With HSE06, we obtain for Nb5Ni (Cmmm) a D(E) averaged from about 0.2 eV below to about 0.2 eV above E_F of 0.701 states/eV per atom.

Calculations on γ′-Fe3PtN with r²SCAN yield a D(E) averaged from about 0.2 eV below to about 0.2 eV above E_F of 0.648 states/eV per atom, a spin polarization ratio near the Fermi energy of -72.01 % and a maximum local spin moment of 2.768 μB.

Calculations on Zn3Au4Sn (Im-3m) with OFR2 yield a D(E) averaged from about 0.2 eV below to about 0.2 eV above E_F of 0.295 states/eV per atom.

With HSE12s, we obtain for MoRu (Pmma) a D(E) averaged from about 0.2 eV below to about 0.2 eV above E_F of 0.889 states/eV per atom and a mean Fermi speed of 4.213 10⁵ m/s.

With MS1, we obtain for BaPdAgGa (R3m) a D(E) averaged from about 0.2 eV below to about 0.2 eV above E_F of 0.544 states/eV per atom and a mean Fermi speed of 5.738 10⁵ m/s.

With optB86b-vdW, we obtain for CaRh2TlSi (I4mm) (at 5 GPa) a D(E) averaged from about 0.2 eV below to about 0.2 eV above E_F of 0.399 states/eV per atom.

With r²SCAN+SOC, we obtain for Sr4Au2N (I4/mmm) a D(E) averaged from about 0.2 eV below to about 0.2 eV above E_F of 0.475 states/eV per atom.

With optB86b-vdW, we obtain for Fr2CuBr5 (P4/mmm) a D(E) averaged from about 0.2 eV below to about 0.2 eV above E_F of 0.612 states/eV per atom.

Calculations on ScHfMo4 (F-43m) (at 5 GPa) with r²SCAN+SOC yield a D(E) averaged from about 0.2 eV below to about 0.2 eV above E_F of 0.695 states/eV per atom.

Calculations on TiNbCN (I-4m2) with r²SCAN yield a D(E) averaged from about 0.2 eV below to about 0.2 eV above E_F of 0.358 states/eV per atom.

With LDA, we obtain for Cr2In (I4/mmm) a D(E) averaged from about 0.2 eV below to about 0.2 eV above E_F of 0.883 states/eV per atom and a mean Fermi speed of 2.965 10⁵ m/s.

With r²SCAN, we obtain for BaLaNi2As2 (P-3m1) a D(E) averaged from about 0.2 eV below to about 0.2 eV above E_F of 0.399 states/eV per atom, a directionally averaged bare plasma frequency of 3.177 eV, a free-carrier plasma energy in the ab plane of 3.852 eV, a directionally averaged resistivity–mean free path product of 25.13 10⁻¹⁶ Ω m², an in-plane ρλ product of 17.15 10⁻¹⁶ Ω m² and a ρλ figure of merit for c-axis transport of 362.9 10⁻¹⁶ Ω m².